Simulation summary

With rev-vdW-DF2, we obtain for an ordered monolayer of the alcohol C10H5F17O (R-OH → RO* + H*, R = 1H,1H,2H,2H-perfluorodecyl, H* on a surface anion) on bare AlN(10-10) (2.16 molecules per nm², 1 per cell) (remark: this kind of calculation missed its lab check) a monolayer thickness (top atom of the uncoated surface to top atom of the molecules, excluding H) of 9.3 Å.

Calculations on an F atom (in F6Mo; bonded to Mo, and to Si of the surface) of reacted MoF6 (split into F5Mo (on Ge) and F (on Si)) on Si0.5Ge0.5(100), with OH on each dimer's Si and H on its Ge, on alternate sides of the row (coverage 0.82 per nm²) with HSE06 ΔSCF on r²SCAN+rVV10 geometries (remark: its lab check passed, but had no case like this; one random arrangement of the alloy; other products may be lower) yield a binding energy Eb of the fluorine 1s level with respect to the vacuum level of the surface without adsorbates (calibrated to one measured line) of 690.59 eV.